{"formula": "tetragonal Na4SeS", "sg": "P4/mmm, #123", "xc": "HSE06 hybrid DFT", "remark": "doubtful: it includes the strain energy of another functional's geometry", "energy of mixing from Na2Se and Na2S in the Fm-3m structure [meV/atom]": 4.730}